{"compound": "SrZrP2O8", "space_group": "C2/m", "method": "DFT-HSE06", "calculated VBM–CBM gap [eV]": 5.91}